Computed values

| Crystal | Space group | Case | Method | Remark | Result |
|---|---|---|---|---|---|
| Al on Si's site with added H near the interface of nitrided SiO2 on the polar faces of 4H-SiC | - | 5.8 Å from interface 1 into the 4H-SiC, Si-face (0001) 4H-SiC in contact with nitrided SiO₂ | HSE06 hybrid DFT | one site in one model | net spin moment (charge state 0) 0.00 μB |
| Ni₃Al | Pm-3m | Cu3Au-type (L1_2), tensile loading in the [100] direction, zero transverse and shear stresses | DFT (PBEsol) | past the first instability in PBEsol | transverse strain (along [010], at 12.5% tensile strain) -3.6 %; transverse strain (along [010], at 15% tensile strain) -4.0 %; transverse strain (along [010], at 17.5% tensile strain) -4.4 %; transverse strain (along [010], at 20% tensile strain) -4.7 %; transverse strain (along [010], at 22.5% tensile strain) -5.1 %; transverse strain (along [010], at 25% tensile strain) -5.3 % |
| Ru(acac)2(CO)2 adsorbed on Ru(10-15) | - | acac: acetylacetonate | RPBE//rev-vdW-DF2 | the same calculation in rev-vdW-DF2 missed its lab check; some starts fell apart, so it may be short-lived | adsorption energy (negative if bound) -0.35 eV |
| bare (0001)-oriented cobalt surface | - | Ga atom (in ClGa; bonded to Cl, and to 3 Co of the surface) of reacted GaCl3 (split into ClGa (on Co) and 2 × Cl (on Co)), θ = 1.19 nm⁻² | r²SCAN ΔSCF on r²SCAN+rVV10 geometries | its lab check passed, but had no case like this; its calibration, in a metal, may not carry over; other products may be lower | core-level Ga 2p3/2 binding energy (from the Fermi level, calibrated to one measured line) 1116.67 eV |
| amorphous InGaZnO_x (In/Ga/Zn molar ratio 1/3/6) | - | O atom (bonded to 4 Zn; 3.16 Å from the defect) at an O vacancy holding one H (charge -1; as H on metal; the missing O was bonded to 1 Ga and 2 Zn; nearest metals Ga at 1.8 Å, Zn at 1.9 Å, Zn at 2.5 Å, Ga at 2.9 Å and Zn at 3.4 Å) | r2SCAN meta-GGA | such values missed their lab check; a learned potential made the glass; it may ionize in a larger cell; metals trap two of the electrons, and in HSE06 such forms are almost never as stable as charge +1; the sign means little, as η is near 1 | quadrupole coupling C_Q of ¹⁷O -1.49 MHz; field-gradient asymmetry η 0.98 |
| C | Fd-3m | O on C's site next to Sn on C's site, in its lowest form at each charge | HSE06 hybrid DFT | - | lowest principal value of the elastic dipole (positive if it expands the crystal) (charge +1, Fermi level at the valence band top) 34.5 eV; middle principal value of the elastic dipole (positive if it expands the crystal) (charge +1, Fermi level at the valence band top) 51.3 eV; highest principal value of the elastic dipole (positive if it expands the crystal) (charge +1, Fermi level at the valence band top) 72.5 eV |
| amorphous InGaZnO_x (In/Ga/Zn molar ratio 1/1/4) | - | Zn atom (with a share of the trapped electrons; neighbours O at 2.00, 2.07, 2.14 and 2.25 Å; nearest metal In at 2.65 Å; 2.74 Å from the defect) at interstitial H (charge -1; as a hydroxyl; nearest metals Ga at 2.4 Å, Ga at 2.6 Å, Ga at 2.6 Å, Zn at 2.7 Å and Zn at 2.8 Å) | r2SCAN meta-GGA | not checked against measurements; a learned potential made the glass; it may ionize in a larger cell; metals trap two of the electrons, and in HSE06 such forms are almost never as stable as charge +1; includes a lasting rearrangement of the glass; without the cell's charged background, about 0.2 eV higher per unit of positive charge; with the core hole its sign may differ | initial-state Zn 1s binding-energy shift (relative to its element's mean in the defect-free film) 0.97 eV; initial-state Zn 1s binding-energy shift (relative to the same atom without the defect) 0.86 eV |
| rearranged form of amorphous Al2O3 with F, then modified (O replaced by 2 F: 5.4 per nm²) | - | recoil ejection of AlF from the surface, 13.33 eV recoil along the outward surface normal applied to AlF as a unit, bridging ligands included, 1 Al-O, 3 Al-F and 1 F-Al surface bonds, Al 2.14 Å beneath the topmost atom, 1.11 nm² supercell, T = 0 K, single MD trajectory, fragment taken as the kicked atoms with any ligands carried along, less any that detached | r²SCAN molecular dynamics | a learned potential made the glass | rise of the departing fragment (at 91.34 fs) 3.50 Å; rise of the departing fragment (at 117.52 fs) 4.01 Å; rise of the departing fragment (at 278.93 fs) 4.53 Å |